Calculated properties

crystal & system & method & remark & log k (base 10, k in s⁻¹) for the surface reaction from the adsorbed state at 250 °C \\
\hline
amorphous HfO$_{2}$ surface bearing 6.7 OH groups per nm² & reaction CoCp2 → Co(C5H5)* + C5H5* (CoCp2 = bis(cyclopentadienyl)cobalt), supercell area 1.19 nm², p$_{gas}$ = 10 Pa & transition-state theory on HSE06-D3(BJ)//r2SCAN+rVV10 & r2SCAN+rVV10 missed its lab check on sticking probabilities; a lower path may exist; a spin crossing wasn't calculated; a structure isn't fully relaxed; its electronic state is in doubt; one patch of a glass that a learned potential made; the path was followed in a higher electronic state; the saddle covers only part of the step; with estimated vibrations & 0.1 \\